Simulation summary

1. Ga₂PdRhTi₂ in P-6m2: r²SCAN Ti-3d N(E_F) per eV per Ti atom 0.88, Rh-4d N(E_F) per eV per Rh atom 0.37, Pd-4d N(E_F) per eV per Pd atom 0.16, Ga-4s N(E_F) per eV per Ga atom 0.034, Ga-4p N(E_F) per eV per Ga atom 0.22
2. ZnIr₅Sc₂B₂ in P4/mbm: r²SCAN electronic density of states N(E_F) with SO coupling 0.27 per eV per atom, E_coh with spin-orbit coupling 6.21 eV per atom
3. V₂CsI₈ in P-1: r2SCAN+U+rVV10 average Cs Bader charge 0.84 e, average V Bader charge 1.40 e, average I Bader charge -0.46 e
4. La4AsTe3 in R-3m: r2SCAN+rVV10 E_f -1.87 eV per atom